Computed values

Within HSE06, the neutral v_Al defect (4-fold site) in Al6 Ni1 Zn2 [P31m] (27-atom supercell, referenced to the pure elements) (remark: doubtful: it includes the strain energy of another functional's geometry) is found to have a formation energy of 1.18 eV.
Within r2SCAN, Ag1 Al1 Zr2(100) [I4/mmm] (8.6 Å thick film) is found to have a surface energy of 1.63 J/m2.
Within r2SCAN, the Rh_In defect in TlSe-type In0.5Ga0.5Te (substituted fraction x = 1/8) is found to have a net spin moment of the cell of 2 μB and a largest spin moment on one atom of 1.663 μB.
Ti6Sn2O [Fm-3m] was studied in SevenNet-l3i5 (machine-learned potential) (remark: doubtful: the cell is unstable against strain in DFT), where its shear modulus (Hill average) equals 38.50 GPa, its Young's modulus (Hill average) equals 104.8 GPa, its elastic constant C11 equals 162.3 GPa, its elastic constant C12 equals 106.3 GPa, its elastic constant C44 equals 47.70 GPa and its Poisson's ratio (Hill average) equals 0.360.
Within r2SCAN, Ge1 Mg1 Yb1(100) [Pnma] (10.8 Å thick film) (remark: 4f levels left out) is found to have an ionization potential of 2.03 eV.
Within vdW-DF3-opt1, the neutral Ar_i defect in Ca3 N3 Ta1 [Cmcm] (calculated in a cell of 28 atoms) is found to have a calculated widest gap near the Fermi level of 0.713 eV and a calculated gap between filled and empty levels of 0.713 eV.
Within LDA, Ag1 Al1 Li1 Sc1 Se4 [I-4] (remark: doubtful: it includes the strain energy of another functional's geometry) is found to have a formation energy of -0.98 eV/atom.
Fe substituting for Cu in Pd2Cu [I4/mmm] (1 in 9) was studied in PBEsol, where its density of states within about 0.4 eV of the Fermi level equals 1.045 states/eV per atom, its spin polarisation near the Fermi level equals -6.69 % and its largest spin moment on one atom equals 3.332 μB.
The Sb_Ge defect in Cl3 Ge1 K1 [P21/m] (substituted fraction x = 1/6) was studied in LDA, where its net spin moment of the cell equals 1 μB and its largest spin moment on one atom equals 0.643 μB.
Within LDA, the (110) surface of Ca4YIn5 [P4/mmm] (8.0 Å film) is found to have a calculated band gap of 0.00 eV.
Within PBEsol, PdNiCu4 [P4/mmm] is found to have a volume of 11.7 Å³/atom.
Ru1 Sc2 Zn4(100) [P4/nmm] (10.0 Å thick film) was studied in PET-OMat-S (machine-learned potential), where its surface energy equals 1.31 J/m2.
The (10-10) surface of Y2PdAs2 [P63mc] (11.0 Å film) was studied in r2SCAN, where its mean distance to the nearest neighbour equals 2.704 Å, its distance between the film's outermost nuclei equals 9.570 Å and its shortest distance between two atoms equals 2.348 Å.
Within r2SCAN, Au6 Si1 Sr1(10-10) [R-3m] (9.7 Å thick film) is found to have a surface energy of 0.63 J/m2.
Ta substituting for Np in NpH2 [Fm-3m] (1 in 16) was studied in PBEsol (remark: not the ground state), where its substitution energy equals -0.56 eV.
P1 S4 Sb1(110) [C2221] (5.4 Å thick film) was studied in SevenNet-l3i5+D3(BJ) (machine-learned potential), where its surface energy equals 0.11 J/m2.
Within HSE06, As3 Fe2 Ti4 [Amm2] (remark: doubtful) is found to have a formation energy of -0.75 eV/atom.
Within WC, the Mo_Bi defect (site 2 of 2) in triclinic BiTaO4 (substituted fraction x = 1/4) is found to have a net spin moment of the cell of 3 μB and a largest spin moment on one atom of 2.331 μB.
The neutral v_F defect (site 1 of 3) in Cs1 F7 Y2 [Cmmm] (calculated in a cell of 40 atoms) was studied in PBEsol, where its net spin moment of the cell equals 1 μB and its largest spin moment on one atom equals 0.053 μB.
Within HSE06+D3(BJ), Po substituting for Te in VTeSe4 [C2/m] (1 in 6) is found to have a net spin moment of the cell of 6.272 μB and a largest spin moment on one atom of 1.724 μB.
Bi1 Hf2 Sb1 Ti2(100) [I4mm] (4.0 Å thick film) was studied in PBEsol, where its density of states within about 0.2 eV of the Fermi level equals 1.304 states/eV per atom.
Al5 Rh4 Ti1 [P4/mmm] was studied in PBEsol, where its lowest optical phonon at the zone centre (negative if imaginary) equals 77.85 cm⁻¹.
Within optPBE-vdW, Br6 Ga2 Pb1 [R3] is found to have a formation energy of -1.09 eV/atom.
Within r2SCAN, ordered AlAs0.25Sb0.75 [I-42m] is found to have a formation energy of -0.33 eV/atom.
Within HISS, Al2 Ga3 P3 Sb2(100) [Imm2] (4.0 Å thick film) is found to have an electron affinity of 3.63 eV.
Sc4Rh7Ge6 [Im-3m] was studied in r2SCAN-L, where its density of states within about 0.4 eV of the Fermi level equals 0.435 states/eV per atom.
Within PBEsol, Hf1 N2 Sc1 [R-3m] is found to have a volume of 11.3 Å³/atom.
Within SOGGA, the Au_Ni defect in Al6 Cu1 Ni2 Pt3 [P2/m] (substituted fraction x = 1/4) (remark: doubtful: it includes the strain energy of another functional's geometry) is found to have a substitution energy of 0.73 eV.
Within HSE06, a (101) film of CdO (about 10 Å thick, with Hg for the outermost Cd) is found to have an ionization potential of 6.72 eV.
The neutral v_Al defect in Al1 Ga1 Hf4 N2 [P-6m2] (32-atom supercell, referenced to the pure elements) was studied in r2SCAN-L (remark: doubtful: it includes the strain energy of another functional's geometry), where its formation energy equals 3.01 eV.
Within LDA, B2 Mo2 V1(101) [P4/mbm] (6.9 Å thick film) (remark: doubtful: it includes the strain energy of another functional's geometry) is found to have a surface energy of 4.11 J/m2.
Within PBEsol, a neutral Ir-on-Co antisite (site 2 of 2) in IrCo6Ni [P-6m2] (24-atom cell) is found to have a mean outward shift of the defect site's first shell of neighbours of 0.030 Å and a largest shift of a host atom of 0.042 Å.